{"formula": "hcp Pb", "sg": "P63/mmc", "xc": "PBEsol", "remark": "doubtful", "mean Fermi velocity ⟨v_F⟩ [10⁵ m/s]": 10.47}
{"formula": "BaPbCl6", "sg": "R-3m", "xc": "WC", "reciprocal of the direction-averaged inverse hole effective mass [m_0]": 1.585}
{"formula": "gallium antimonide", "sg": "P4/mmm", "case": "at a pressure of 6 GPa", "xc": "PET-OMAD-S (machine-learned potential)", "atomic volume [Å³ per atom]": 20.7}
{"formula": "InGa₅N₅Sb", "sg": "P3m1", "xc": "LDA", "DOS near E_F (about ±0.4 eV) [states/eV per atom]": 0.108}